Computed values

formula; space group; system; functional; remark; result
güggenite (MgCu₂O₃); -; C-for-O substitution (C_O) (5-fold site), 8.33% C doping; optB86b-vdW; -; DOS within ~0.4 eV of E_F 0.309 states/eV per atom
rhombohedral Ag-Cu compound Ag₃Cu₄; R3̄m; Mg-for-Ag substitution (Mg_Ag) (next to 12 Ag), 16.7% Mg doping; PBEsol; -; DOS within ~0.4 eV of E_F 0.292 states/eV per atom
tetragonal Au-Ag compound Au₃Ag; I4/mmm; Li-for-Au substitution (Li_Au) (site 1 of 2), site fraction 1/24; HSE06; -; substitutional energy -1.01 eV
monoclinic YHOS; P2₁/m; -; optB86b-vdW; -; theoretical direct gap E_g,dir 3.057 eV
hexagonal TiNbCAs; P6̄m2; Si-for-As substitution (Si_As) (next to 6 Ti), site fraction 1/8; PBEsol; -; DOS within ~0.4 eV of E_F 0.390 states/eV per atom
cubic Ti-W-Mo-Al compound TiWMoAl; F4̄3m; -; PBEsol; without LO-TO splitting; highest-frequency Γ mode without LO–TO splitting 337 cm^-1
tetragonal Pd-Ni-Al compound Pd₄NiAl₅; P4/mmm; (110) face, 6.3 Å thick; r²SCAN; -; DOS within ~0.2 eV of E_F 0.400 states/eV per atom
Nb5VW4; P4/mmm; (101) surface, 9.4 Å film; PBEsol; -; specific surface energy 3.44 J/m²